Simulation summary

Q: What does SevenNet-0 (machine-learned potential) give for the In_Tl defect in Tl₂Li₅ [No. 166] (on 1 of 8 sublattice sites)?
A: The substitution energy is -0.16 eV.

Q: What does HSE12 give for Ni₂Pd₃Fe [No. 10] (remark: doubtful: it relaxed to a cell whose proportions differ from the given one's by over 8%)?
A: The volume is 13.9 Å³ per atom.

Q: What does r2SCAN+D3(BJ) give for the Se_P defect (site 2 of 5) in Ga₂In₄P₅As [No. 8] (on 1 of 15 sublattice sites) (remark: doubtful)?
A: The substitution energy is 0.50 eV.

Task: estimate the GGA-PBEsol result for MnMoV₂(110) [No. 216] (t_film = 4.2 Å).
Answer: surface energy 3.02 J/m²